[DFT-r2SCAN] amorphous In-Ga-Zn-O (In:Ga:Zn = 1:3:2), O atom (bonded to 1 In, 1 Ga and 1 Zn; 2.73 Å from the defect) at an O vacancy holding one H (charge -1; as H on metal; the missing O was bonded to 1 In, 1 Ga and 1 Zn; nearest metals Zn at 1.5 Å, Ga at 1.6 Å, In at 2.4 Å, Ga at 3.1 Å and Zn at 3.3 Å) (remark: not checked against measurements; a learned potential made the glass; the structure isn't a minimum in HSE06; metals trap two of the electrons, and in HSE06 such forms are almost never as stable as charge +1; without the cell's charged background, about 0.2 eV higher per unit of positive charge; with the core hole its sign may differ): initial-state ΔBE(O 1s) vs. the O mean in the defect-free film = -0.07 eV, initial-state oxygen 1s core-electron binding energy minus that of the same atom without the defect = 0.01 eV
[ωB97M-V//ωB97X-D3(BJ)] gas-phase insertion reaction of SiCl2 with SiCl(CH3)3 giving CH3SiCl(CH3)SiCl2CH3 (remark: this method missed its lab check on activation energies): ΔH‡(298 K) relative to separated reactants on the singlet surface = 113.1 kJ mol⁻¹
[HSE06 on r²SCAN geometries] glassy InGaZnO4, O atom (neighbours Zn at 2.02 Å (which has 4 O), In at 2.10 Å (5 O), In at 2.14 Å (4 O), In at 2.21 Å (5 O); 2.66 Å from the defect) at an O vacancy (charge +1; the missing O was bonded to 3 In; nearest metals In at 1.9 Å, In at 2.0 Å, In at 2.2 Å, Zn at 3.1 Å and In at 3.2 Å) (remark: a learned potential made the glass; it may ionize in a larger cell; this form is never the stable one in HSE06): s-orbital spin population in the atom's PAW sphere = 0.010 electrons, spin-up minus spin-down p occupancy of the atom's PAW sphere = 0.071 electrons
[rev-vdW-DF2] surface-bound SiCl2 on silicon-terminated NiSi2(111): adsorption zero-point energy difference, adsorbed minus free state = 0.04 eV, net Bader charge of the adsorbate = -0.14 e, Δφ on adsorption at 1.15 nm² per adsorbate = 0.40 eV, highest unscaled harmonic adsorbate frequency ω_max = 498 cm-1
[HSE06+rVV10 on r²SCAN+rVV10 geometries] one cadmium atom on a free-standing, defect-free graphene sheet (remark: the same calculation in r2SCAN+rVV10 missed its lab check): binding energy at the most stable site, relative to the free atom (positive = bound) = 0.18 eV, transition-state energy for penetration relative to the free atom = 13.32 eV
[PBEsol on rescaled r²SCAN geometries (VASP)] Ge (Fd-3m), Sb on Ge's site at the intrinsic stacking fault on (111), charge +1 (remark: not checked against measurements): ΔE_seg (site adjacent to the fault plane, nearest position, negative = segregation favored) = -0.066 eV
[HSE06 on r²SCAN geometries] indium zinc oxide (amorphous, 2 In per 1 Zn), In atom (bonded to 4 O at 2.05 to 2.12 Å), melt-quench model no. 1, without defects (remark: such values missed their lab check, which had only other elements; a learned potential made the glass): ¹¹⁵In quadrupolar coupling constant C_Q = 203 MHz
[ωB97X-D3(BJ)] the transition state of the gas-phase reaction Si(OCH3)3(CH2CH2CH3) + cyclo[CH2SiH2CH2SiH2] → Si(OCH3)2(CH2CH2CH3)(CH2SiH2CH2SiH2OCH3), singlet path; second reactant: a molecular model of a carbosilane ring of two Si; surface modeled: a low-k organosilicate: breaking silicon–oxygen bond distance = 1.79 Å, MBO of the breaking Si–O bond = 0.70, breaking silicon–carbon bond distance = 2.27 Å, MBO of the breaking Si–C bond = 0.52, forming Si–C bond length = 2.40 Å, forming-bond Si-C Mayer BO = 0.42
[r²SCAN-D4//ωB97X-D3(BJ)] gaseous MoMeCl5, name: pentachloro(methyl)molybdenum (remark: not checked against measurements): vertical ionization potential = 9.51 eV, first adiabatic ionization energy (cation relaxes to a rearranged structure) = 6.98 eV, VEA = 3.61 eV, adiabatic electron affinity E_ea = 3.97 eV, vertical electron detachment energy of the anion = 3.98 eV
[LAK + Boltzmann transport with a constant mean free path] Sr-Au-Ga compound SrAu2Ga2 (P4/nmm), r²SCAN geometry (remark: not checked against measurements): [ρ(B) − ρ(0)]/ρ(0) (orbital, B ⊥ J, mean of three axes, Bλ = 100 T nm) = 2.4 %, [ρ(B) − ρ(0)]/ρ(0) (orbital, B ⊥ J, mean of three axes, Bλ = 1000 T nm) = 71 %, orbital Δρ_∥/ρ_0 averaged over three axes at Bℓ = 100 T·nm = 0.95 %, orbital Δρ_∥/ρ_0 averaged over three axes at Bℓ = 1000 T·nm = 14 %
[r²SCAN-D4//ωB97X-D3(BJ)] gaseous WCp(CO)2(NO), name: dicarbonyl(cyclopentadienyl)(nitrosyl)tungsten (remark: not checked against measurements): vertical ionization potential = 7.81 eV, adiabatic ionisation potential (AIP) = 7.73 eV, VEA = 0.31 eV, adiabatic electron affinity E_ea = 0.86 eV, vertical electron detachment energy of the anion = 1.39 eV
[r²SCAN+rVV10] non-crystalline HfO2 carrying 6.7 OH per nm² of surface, Si atom (in C3H9Si; bonded to 3 C, and to O of the surface) of the adsorbed product of the step O-H* + SiMe3(NMe2) → O-SiMe3* + HNMe2, surface concentration Γ = 0.84 nm⁻² (remark: one small patch, and a learned potential made the glass; the product may have lower forms): distance from Si to its nearest bonded C neighbour = 1.87 Å, distance from Si to its farthest bonded C neighbor = 1.88 Å, silicon–oxygen bond distance to the surface = 1.63 Å, height z (z = 0 at the top heavy atom of the adsorbate-free surface) = 1.0 Å
[rev-vdW-DF2] bare Au(111), ordered monolayer of the phosphonic acid C10H6F17O3P (R-PO(OH)2 → RPO3H* + ½ H2, R = 1H,1H,2H,2H-perfluorodecyl), 2.29 molecules per nm², 1 per cell (remark: this kind of calculation missed its lab check; such changes were mostly too negative; without the herringbone reconstruction): work-function modification Δϕ due to the coating = 0.68 eV
[B3LYP-D4/C-PCM] breaking of the Si-O bond in a cluster model of SiO2, Si(OSiH3)3-OH, on reaction with HF in the aqueous phase, 3 extra explicit H2O, [etchant] = 1 M, associative pathway (remark: this method missed its lab check): ΔG at 25 °C from the lower to the upper of the two points defining the ωB97M-V barrier = 69.4 kJ mol⁻¹
[PBEsol + dilute-defect thermodynamics with r²SCAN vibrations] Al-Hf compound Al3Hf (I4/mmm), Hf-on-Al antisite, TiAl3 prototype (D022), site multiplicity 2, site point group 4/mmm (remark: not checked against measurements): log10 c_eq (per lattice site) at 400 °C, stoichiometric composition = -8.8, log10 c_eq (per lattice site) at 400 °C, Al-rich by 0.2 at.% = -19.0, log10 c_eq (per lattice site) at 400 °C, Hf-rich by 0.2 at.% = -2.7
[ωB97M-V/SMD//B3LYP-D4] first transition state in the aqueous oxidation of the Si-Si bond of Si(OH)3-SiH3 (a cluster model of silicon) by HO2⁻, 4 further explicit waters, etchant at 1 mol/L, multistep oxidation; at this point: Si-O forms: Si–Si(leaving group) Wiberg bond index = 0.90, partial charge on the central Si from IAO population analysis = 1.51 e, q_IAO(leaving Si) = 0.31 e, Wiberg bond order of the Si–O bond being formed = 0.16